Simulation summary

crystal  symmetry  case  functional  remark  result  lab value
WS2  -  2D slab  optB86b-vdW  -  ionization potential (IP) 5.91 eV  -
2H-SiGe  -  -  r2SCAN  -  calculated direct gap Eg,dir 0.673 eV  -
In3GaTe2Se2  C2  (100) surface, 12.2 Å film  PBEsol  -  calculated direct gap Eg,dir 0.318 eV  -
zinc-blende CdS  F-43m  (110) surface, 4.2 Å film  PBE  -  surface energy σ 0.28 J/m²  -
GeSi2N4  Pm, no. 6  neutral Si vacancy (site 2 of 4), 28-atom simulation cell  PBE  -  average outward breathing displacement of the defect's nearest neighbours 0.107 Å; greatest distance moved by any host atom 0.198 Å  -
orthorhombic ZnGeN2  Pna21  (100) surface, 11.0 Å film  PBE  -  CBM depth below vacuum 4.52 eV  -
MgCdZn3Se5  Imm2, no. 44  neutral Se vacancy (site 5 of 5), 30-atom simulation cell  HSE06@PBE  -  calculated largest eigenvalue gap in the neighborhood of the Fermi level 2.128 eV; calculated E_LUMO − E_HOMO 2.128 eV  -
WHfMoReSe8  Pmm2, no. 25  -  r2SCAN+rVV10  -  DOS within ~0.4 eV of EF 0.360 states/eV per atom; near-EF spin polarization 10.24 %  -
TiTaNbC3  Imm2  -  PBEsol  -  DOS within ~0.4 eV of EF 0.311 states/eV per atom  -
YHg  Pm-3m, no. 221  neutral O in an interstitial position, Y-rich case, periodic cell with 32 atoms  SevenNet-0 (machine-learned potential)  -  formation energy -3.00 eV  -
ScIn2Cu3O6(010) surface  C2/m, no. 12  14.8 Å slab  r2SCAN+D3(BJ)-ATM  doubtful: it includes the strain energy of another functional's geometry  surface energy σ 1.20 J/m²  -
Rb6PAs(11-20) surface  P-6m2, no. 187  12.2 Å slab  PBE  -  ⟨dNN⟩ 3.456 Å; geometric slab thickness excluding atomic radii 10.54 Å; smallest interatomic separation 3.309 Å  -
BiSb3Se2Te4  -  Pb on the Sb site (site 1 of 3) in a sheet, 1 out of 6  PET-OMat-S (machine-learned potential)  -  substitutional energy -0.27 eV  -
NiAs  -  thin film exposing the (11-20) face, thickness: approx. 7 Å  PBEsol  -  DOS within ~0.2 eV of EF 0.604 states/eV per atom  -
SnCuO2(100) surface  P4/nmm, no. 129  7.7 Å slab  revPBE+D3(BJ)  doubtful: it includes the strain energy of another functional's geometry  surface energy σ 0.71 J/m²  -
K2TaNbO6  P4/mmm, no. 123  neutral interstitial O, 30-atom simulation cell  PBEsol  -  net spin magnetisation per cell 2 μ_B; largest local spin magnetic moment μ_spin 1.144 μ_B  -
rutile HfO2  -  neutral O vacancy, 24-atom simulation cell  PBE  -  calculated largest eigenvalue gap in the neighborhood of the Fermi level 2.546 eV; calculated E_LUMO − E_HOMO 1.163 eV  undoped HfO2 (phase not stated): band gap = 5.68 eV (approximate value)
Co4C  Pm-3m, no. 221  -  PET-OMat-S (machine-learned potential)  -  atomic volume 10.2 Å³ per atom  -
ZrSSe  P3m1, no. 156  2D slab, 5L  PBE+D3(BJ)  -  ⟨dNN⟩ 2.600 Å; distance between the outermost atomic planes 26.63 Å; mean layer spacing 5.893 Å  -
Zr2Sn2SeS7  -  2D slab  LDA  -  ionization potential (IP) 6.65 eV  -
HfZrCN(11-20) surface  R3m, no. 160  8.2 Å slab  vdW-DF  -  calculated energy band gap 0.00 eV  -
Ti3Al  P63/mmc  Hf substituting for Ti, 1 in 18  PW91  -  calculated E_LUMO − E_HOMO 0.000 eV  -
Fe2CoNi  Cm, no. 8  -  PBE  -  unit-cell edge length a 8.402 Å; lattice parameter b 2.506 Å; c-axis length 4.380 Å; crystal density 8.373 g cm⁻³; ⟨dNN⟩ 2.483 Å; cell angle beta (conventional cell) 99.42 degrees  -
Re  P63/mmc, no. 194  -  PBE  -  atomic volume 14.9 Å³ per atom  -